* CsI4 [P21/c], (100) surface: r2SCAN+rVV10 γ$_{surf}$ 0.2 J/m²
* zinc-blende CdSe: r2SCAN+rVV10 crystal density 5.60 g/cc, cohesive energy E$_{c}$ 2.74 eV atom⁻¹; vs measured: density = 5.67 g/cm³ (zincblende); CdSe (P63mc): cohesive energy = 2.46 eV per atom (Born-Haber cycle)
* Ag$_{2}$InTe$_{3}$ [C2/m]: r2SCAN+rVV10 cell volume per atom 32 Å³ per atom
* ordered Mg$_{1.5}$Zn$_{1.5}$Ga$_{4}$ [Immm], (123) facet: r2SCAN meta-GGA γ$_{surf}$ 0.6 J/m²
* Ba$_{5}$Sc$_{6}$O$_{14}$ [Cmc2$_{1}$], (111) facet: r2SCAN meta-GGA γ$_{surf}$ 0.8 J/m²
* CaPrCrO$_{4}$ [Cmc2$_{1}$]: r2SCAN+rVV10 (remark: or more) effective hole mass m$_{h}$* along the direction of largest mass 50 m_0
* HfCu$_{2}$Zn [Fm-3m], (110) facet: r2SCAN meta-GGA γ$_{surf}$ 1.8 J/m²
* Ba [Im-3m], (110) surface: r2SCAN meta-GGA workfunction 2.4 eV; vs measured: Ba (Im-3m): work function = 2.5 eV (approximate value, photoelectric)
* LuCuS2 [P3m1]: r2SCAN meta-GGA crystal density 6.49 g/cc, ΔE vs. competing phases -19 meV/atom, cohesive energy E$_{c}$ 5.09 eV atom⁻¹
* double perovskite Ba$_{2}$MgMoO$_{6}$: r2SCAN+U cell volume per atom 13 Å³ per atom
* MgIrO$_{4}$ [Cmmm]: PBE0 maximum on-site magnetic moment 0.41 μB, J$_{s}$ 0.18 T, magnetic energy difference ΔE = E$_{other}$ − E$_{FM}$ (lowest-energy other order) 161 meV per magnetic atom
* RuSn [P2$_{1}$3]: r2SCAN meta-GGA total magnetic moment per atom 0.0 μB per atom
* Pd3Se [Cmcm]: r2SCAN+rVV10 formation energy from the elements -0.2 eV atom⁻¹
* ZrSnO$_{4}$ [P2/c], neutral V$_{O}$ center, O-rich regime: HSE06 hybrid DFT E$_{form}$ 4.4 eV
* ThTcBr [R-3m]: r2SCAN+rVV10 bulk modulus 44 GPa
* BiInO$_{4}$ [P2/c]: r2SCAN meta-GGA crystal density 8.22 g/cc, ΔE vs. competing phases 28 meV/atom, cohesive energy E$_{c}$ 3.97 eV atom⁻¹
* Hf$_{4}$NbC$_{5}$ [R-3m], neutral V$_{C}$ center, C-rich regime: r2SCAN meta-GGA E$_{form}$ 0.7 eV
* Mg$_{8}$Hg$_{7}$PbSi$_{16}$As$_{32}$ [I-4]: HSEsol calculated band gap in the presence of spin-orbit coupling 0.54 eV, crystal density 5.17 g/cc, ΔE vs. competing phases 17 meV/atom
* InZr$_{3}$N$_{2}$ [P6$_{3}$/mmc], (0001) facet: PET-MAD, on structures that it relaxed and DFT didn't (remark: on the Zr side of (0001), with the saddle 0.48 eV below the gas) dissociative adsorption barrier of gas-phase NH$_{3}$ (MLIP, on MLIP-relaxed structures) 0.00 eV
* Y27PN26 [Fm-3m]: Slack's formula on r2SCAN's elastic constants phonon thermal conductivity at T = 300 K (Slack model) 13.9 W/m-K
* C36 ZrFe2 [P63/mmc], (0001) surface: r2SCAN meta-GGA γ$_{surf}$ 2.4 J/m²
* EuAlF$_{5}$ [Immm]: r2SCAN meta-GGA (remark: the magnetic order is undecided) maximum on-site magnetic moment 6.74 μB, J$_{s}$ 0.78 T, magnetic energy difference ΔE = E$_{other}$ − E$_{FM}$ (lowest-energy other order) 0.0 meV per magnetic atom
* chalcopyrite BeGeAs$_{2}$, put: donor, on: anion, density: saturated, kelvin: 300, level: r2scan: py-sc-fermi, on r2SCAN's energies and band edges (remark: perhaps far too low) log₁₀(n$_{e}$/cm⁻³) at 300 K 5.3
* NdPdAs [P6$_{3}$/mmc], (10-13) facet: r2SCAN meta-GGA workfunction 2.7 eV